Computed values

vdW-DF2 gives CaB2SiO6 [R-3, No. 148] (remark: doubtful: it includes the strain energy of another functional's geometry) an E_f of -2.9 eV per atom. DFT-r2SCAN gives RhCo4 [I4/m, No. 87] (+2% biaxial strain in (001), no Poisson relaxation) an average nearest-neighbor distance ⟨dNN⟩ of 2.548 Å, a shortest Rh–neighbor distance in the first coordination shell of 2.585 Å and a maximum distance from Rh to its first-shell neighbors of 2.594 Å. rigid-ion Morse (force field) gives Sn2Ba3O7 [Cmmm, No. 65] an average volume per atom of 15 A^3/atom. DFT-PBEsol predicts that Ti2V [P-3m1] has a compression modulus of 135 GPa. OFR2 gives SnY2MgO6 [R-3, No. 148] an average volume per atom of 12 A^3/atom. DFT-r2SCAN gives MgCaPH [R-3m, No. 166] (remark: without LO-TO splitting) a maximum zone-center phonon frequency (no LO-TO splitting) of 1178 cm-1. DFT-r2SCAN gives FeV3O6 [R3, No. 146] an average volume per atom of 10 A^3/atom. optB86b-vdW gives Nb5In [P-62m] an average volume per atom of 19 A^3/atom. DFT-r2SCAN predicts that AlGaS2Se [Cm, No. 8] (+1.2% strain applied along the [010] axis) has a length of lattice vector a of 12.41 Å, a cell length b of 3.793 Å, a cell parameter along the c axis of 5.440 Å, a density ρ of 3.429 g/cm3, an average nearest-neighbor distance ⟨dNN⟩ of 2.263 Å and a shortest S–neighbor distance in the first coordination shell of 2.180 Å. DFT-PBEsol gives Ag2TiF6 (silver hexafluorotitanate) [P-31m, No. 162] a static dielectric constant ε0 of 10. DFT (LDA) predicts that Cd3Ir2Fe [P4/mmm, No. 123] (remark: not the ground state) has an E_f of 0.4 eV per atom. DFT-HSE06 gives BiLi2Rb4Sb [Amm2, No. 38] (+1.5% strain applied along the [001] axis) an average volume per atom of 41 A^3/atom. PET-OMat-S (machine-learned potential) predicts that ZnLiKS2 [I-4m2, No. 119] has an E_f of -1.1 eV per atom. MS1 predicts that AlNbSc2C [P4/mmm, No. 123] has an average volume per atom of 17 A^3/atom. DFT-PBEsol gives Pd2AgZn [P-1] an electronic density of states near the Fermi level (within about 0.4 eV) of 0.448 states/eV per atom and an ω_max(Γ) of the simulation cell of 228.2 cm-1. DFT (LDA) gives VTe4 [P4/mcc, No. 124] (in the TaTe4 lattice) an electronic density of states near the Fermi level (within about 0.2 eV) of 0.448 states/eV per atom. DFT-HSE06 predicts that ZrHfCa2Ge2O10 [P-1, No. 2] (remark: doubtful: the cells may differ in a second way, such as a distortion that only some of them made, so their differences needn't come from the stated change) has an ω_max(Γ) of the simulation cell of 875.1 cm-1. HSE03 gives AlSc3N4 [R-3m, No. 166] a calculated band gap Eg of 1.0 eV. HSE06+D3 predicts that LaFBr2 [P6_3/mmc, No. 194] (remark: without LO-TO splitting) has a maximum zone-center phonon frequency (no LO-TO splitting) of 302 cm-1. DFT-r2SCAN predicts that Hf3MoGa2 [P2/m] has an electronic density of states near the Fermi level (within about 0.4 eV) of 0.332 states/eV per atom and an ω_max(Γ) of the simulation cell of 234.1 cm-1. DFT-r2SCAN predicts that Al2Ga2N3P [P3m1, No. 156] (+1.6% (0001) biaxial strain) has an electronic density of states near the Fermi level (within about 0.2 eV) of 0.033 states/eV per atom, a strain-induced change in total energy of 6.534 meV/atom and an average of the two in-plane principal stresses (tension taken as positive) of 5.024 GPa. HSE12s gives Pb3MoO6 [R-3] a compression modulus of 70 GPa. DFT-HSE06 gives BeNaP [P4/nmm, No. 129] a calculated Eg (direct) of 2.309 eV and a hole eff. mass (directional harmonic avg.) of 0.370 m₀. DFT-PBEsol gives Ti3VW2Rh3Ga3 [Imm2] (remark: not the ground state) a mixing energy relative to TiVRhGa and TiWRhGa in the F-43m structure of 9.531 meV/atom, a polycrystalline Poisson's ratio ν (Hill average) of 0.341, a polycrystalline P-wave velocity of 5.253 km/s, an isotropic aggregate VS of 2.582 km/s and a Debye characteristic temperature from elastic data of 354.4 K.